formula; symmetry; case; observed; theory; ionization energy [eV]
Sr3Sn2O7; I4/mmm, #139; (110) face, top layer half a layer of O, then Sr3Sn2O3, from the bulk band edges; -; HSE; 7.11
beta-CrPO4; Cmcm; (010) surface, ending in half a plane of Cr over 2 O, from the bulk band edges; -; r2SCAN+U; 8.56
Sr4HfO6; R-3c, #167; (02-21) face, top layer O (out of Sr2O2), then O and Sr, from the bulk band edges; -; r²SCAN; 4.41
rocksalt zinc(II) oxide; Fm-3m, #225; (311) face, top layer half a layer of O, then Zn, from the bulk band edges; ZnO (P63mc): ionisation energy 7.3 eV (n-type, photoelectric emission); r²SCAN; 5.96
C4H8K2N4NiO10; P21/c, #14; (011) face, top layer 2 H, then H, from the bulk band edges; -; HSE; 5.38
ferroelectric barium monoaluminate; -; (0001) face, top layer Ba3O3, then BaO, from the bulk band edges; -; HSE; 5.70
SrBi2Ta2O9; I4/mmm; (001) surface, ending in 2 O over Ta, from the bulk band edges; -; HSE; 7.50
SrCu2GeS4; P3221, #154; (10-10) face, top layer half a layer of S, then Ge, from the bulk band edges; -; HSE; 5.51
CrGeSbO6; P42nm; (110) surface, ending in 3 O over Cr2Ge2Sb2O6, from the bulk band edges; -; r2SCAN+U; 7.74
Co2GeO4; R-3m; (01-12) surface, ending in Co2O4 over Ge, from the bulk band edges; -; r2SCAN+U; 5.96
Ba5Sb3; P63/mcm, #193; (10-11) face, top layer half a layer of Ba, then Sb, Ba, BaSb, Ba, Sb, 2 Ba and Sb, from the bulk band edges; -; r2SCAN+rVV10; 2.85
CaPd3Ti4O12; Im-3, #204; (310) face, top layer O, then 2 Ti (out of Pd2Ti2) and O, from the bulk band edges; -; HSE; 6.01
ScAl3N4; Cm, #8; (11-1) face, top layer Al2N2, then ScAlN2, from the bulk band edges; -; HSE; 7.05
WSiO5; C2/c, #15; (001) face, top layer half a layer of SiO, then O, from the bulk band edges; -; r²SCAN; 9.01
RhTe6Br3; R-3c; (02-21) surface, ending in 2 Te over Te, from the bulk band edges; -; HSE; 6.25
Bi2(SeO3)2(SeO4); C2/c, #15; (100) face, top layer O, then O and Bi, from the bulk band edges; -; r²SCAN; 7.35